Within HSE, Si_C near the 4H-SiC(11-20)/SiO2 interface (2.0 Å into the 4H-SiC from interface 2, at a site bonded to 4 Si) (remark: one site in one model; one charge is only metastable; this method missed its lab check) is found to have an E_t − E_v (0/-1), 4H-SiC of 3.29 eV, a 0/-1 transition level below the CBM of 4H-SiC of -0.15 eV, an E(0/-1) − E_V, with E_V of amorphous SiO2 of 5.40 eV and a thermodynamic transition level (0/-1), energy below the conduction band minimum of amorphous SiO2 of 2.07 eV.